Calculated properties

[r2SCAN molecular dynamics] F/Al(111) at a coverage of 14.5 atoms/nm², recoil ejection of F from the surface, outermost F atom with 1 F-Al bond to the surface, 8.851 eV recoil along the outward surface normal, 0.83 nm² cell, 0 K, single trajectory: magnetic moment within the F's atomic spheres (at 5.89 fs) = 0.00 μB, magnetic moment within the F's atomic spheres (at 12.73 fs) = 0.00 μB, magnetic moment within the F's atomic spheres (at 19.51 fs) = 0.00 μB, magnetic moment within the F's atomic spheres (at 29.21 fs) = 0.40 μB, magnetic moment within the F's atomic spheres (at 40.44 fs) = 0.48 μB, magnetic moment within the F's atomic spheres (at 52.71 fs) = 0.52 μB